Computed values

HCHO on the bare TiN(100) surface, undissociated, 0.86 molecules/nm² / RPBE / length of the shortest adsorbate-to-surface O-Ti bond: 1.85 Å
EtOH adsorbed on fluorinated anatase TiO2(101), with 5.2 terminal F and 5.2 bridging F per nm², undissociated, 0.86 molecules/nm² / r²SCAN+rVV10 / length of the shortest adsorbate-to-surface O-Ti bond: 2.16 Å / d_min(H···F) for O-H···F hydrogen bonds donated by the adsorbate: 1.77 Å / maximum adsorption-induced C–O bond length change: 0.032 Å / maximum adsorption-induced O–H bond length change: 0.016 Å / maximum adsorption-induced C–H bond length change: -0.011 Å